Calculated properties

crystal & case & theory & remark & Hf 4f core-level binding energy shift from the defect-free crystal [eV] \\
\hline
baddeleyite-type hafnium dioxide & Bi_{Hf} defect, charge +1, atom: Hf with 7 O at 2.04 to 2.28 Å, 3.5 Å from the defect & HSE06 ΔSCF on r²SCAN geometries & such values missed their lab check, which had only other elements; the frozen core may make Hf's shifts 10 to 20% too large & 0.25 \\
zircon-type hafnium(IV) silicate & N_{O} defect, charge -1, atom: Hf with 1 N at 2.02 Å and 7 O at 2.13 to 2.33 Å, 2.0 Å from the defect & HSE06 ΔSCF on r²SCAN geometries & such values missed their lab check, which had only other elements; the frozen core may make Hf's shifts 10 to 20% too large & -1.11 \\